UBi2O6 (space group P-3m1, no. 164), (11-20) surface, 5.8-Å-thick slab by r2SCAN+D4 → ionization potential 6.07 eV